DFT results

TiZr3 [Pm-3m] was studied in DFT (PBEsol), where its λep equals 1.345 and its electron mean free path (EMFP) at 300 K equals 1.667 nm.